Computed values

r2SCAN gives the (11-20) surface of Al5P3N2 (space group R3m) (5.4 Å film) (remark: doubtful: it includes the strain energy of another functional's geometry) a surface energy of 0.85 J/m2.